First-principles data

PBE0-D3(BJ)//ωB97X-D3(BJ) run on protolytic elimination of HCl from SiHClI2 + HI to form SiHI3 in the gas phase finished: ΔHr(T = 298 K) = 9.2 kJ/mol
hybrid DFT (HSE06) run on bixbyite In2O3, Mg(In) center, on In bonded to 6 O at 2.19 Å on average, magnetization 2 μB per cell at charge +1 and 1 μB per cell at charge 0 (remark: the same atoms are lower as another defect; from an extrapolated curve; such barriers missed their lab check, and real ones can be far lower) finished: height of the crossing point above the initial-state minimum in the configuration coordinate diagram, electron capture at q = +1 = 0.21 eV, activation barrier for capture of an electron at charge +1, Marcus model = 0.43 eV
PBE0-D3(BJ)//ωB97X-D3(BJ) run on gas-phase abstraction MoO2(acac)2 + CH3 → MoO2(CH3C(O)CHC(CH2)O)(acac) + CH4, acac: acetylacetonate (remark: the same calculation in ωB97M-V missed its lab check on activation energies) finished: enthalpy of activation at 298 K (doublet pathway, from separated reactants) = 17.5 kJ/mol
rev-vdW-DF2 with HSE06 band edges run on HfZrO4 (P21), Se(O) center, ordered alloy, 2a site coordinated by 2 Zr, 1 Hf and 1 O at an average distance of 2.21 Å, chemical potentials set to those of the pure elements (remark: not checked against measurements) finished: E_form (EF at midgap) = 6.63 eV, most stable charge state with the Fermi level at midgap = 0.00 e
r2SCAN+rVV10 run on acetylacetone (enol) adsorbed on bare amorphous HfO2, coverage 0.84 per nm², reacted: split into C5H7O2 (on Hf) and H (on O), 1 O-H bond opened (remark: not checked against measurements; one small patch, and a learned potential made the glass; other products may be lower) finished: energy of reactive adsorption from the gas phase, negative for exothermic adsorption = -2.79 eV
DFT-PBEsol run on Hf transport along the (11-21)/[1-100] symmetric tilt grain boundary in hexagonal close-packed Ru (remark: the same calculation in r2SCAN missed its lab check) finished: activation energy for diffusion along [1-100] (including any defect formation energy) = 3.47 eV, activation energy for diffusion along [11-2-6] (including any defect formation energy) = 3.51 eV, activation energy in the easiest direction minus the bulk value = -1.65 eV, Qgb,min − Q_bulk + E_seg = -2.17 eV
DFT-PBEsol run on α-cristobalite SiO2(101) with 4.9 single silanols per nm², band of the Si-O stretch of OH bonded to Si (mixed with the motion of the slab's own bonds; 2 modes per cell) at the reacting site before the step O-HfI3* + NH3 → O-HfI2(NH2)* + HI (earlier: HfI4 binds at O-H and loses I as HI), 1.6 nm² cell finished: mean internuclear distance r of the bonds taking part in the stretch = 1.625 Å
PBEsol on r2SCAN+rVV10 geometries run on substrate-free HfO2 film 6 cation layers thick, cut parallel to the (101) plane of the tetragonal P42/nmc crystal, indexed on a 3.6 × 3.6 × 5.2 Å cell, with 2 H2O taken up on each face, doped with 2 Gd for Hf and 1 O vacancy per 45 Å² cell, dopants in the second cation layer at the face with the lower vacuum level before doping (remark: the same calculation in r2SCAN+rVV10 missed its lab check; the doped film is only metastable with the dopants in the middle) finished: segregation energy E_seg relative to the centre of the film (negative if favourable) = 0.034 eV per Gd